DFT results

Q: What does r²SCAN give for a pair of substitutional Cu and Cl atoms on the Mo sublattice of cubic molybdenum in Im3̄m (108-site supercell, 2.98 Å apart on lattice sites 2.73 Å apart, no shared host neighbours) (remark: this method missed its lab check on indium's pairs in Cu and Ag)?
A: The binding energy (positive for attraction) is 0.162 eV.

Q: What does rev-vdW-DF2 give for SiH₃Cl adsorbed on the Si-terminated NbSi₂(101̄2) surface pre-covered by 16.3 F nm⁻² (supercell area of 1.53 nm²) (remark: this method missed its lab check on clean surfaces; the surface itself rearranges; an adsorbed state may be short-lived; it may split as it lands; the layer has a lower arrangement that the search missed; may include a further rebuilding of the surface)?
A: The binding energy to the surface (negative if bound) is -0.27 eV.

Task: estimate the HSE result for Pd at an interstitial site (Pdᵢ) in FeSi-type ruthenium monosilicide (remark: an unsure finite-size correction; a lower state may be missing; this method missed its lab check on levels).
Answer: zero-phonon line for hole capture in charge state -1 0.38 eV, E_rel (h⁺ capture at q = -1) 0.09 eV, emission peak energy for radiative hole capture in charge state -1 0.29 eV and emission bandwidth at 300 K for hole capture by a center of charge -1 0.16 eV

Q: What does r²SCAN give for an Al–S defect pair (Al_{Ge}–S_{Ge}) in alpha-germanium (net magnetization 0 μB (q = +1), 1 μB (q = 0)) (remark: depends on the cell's size; such barriers missed their lab check, and real ones can be far lower)?
A: The Marcus-theory energy barrier to electron capture, initial charge +1 is 0.22 eV, the classical hole trapping barrier from configuration-coordinate potential energy curves, defect charge 0 before capture is 0.30 eV and the Marcus barrier for hole capture in charge state 0 is 0.61 eV.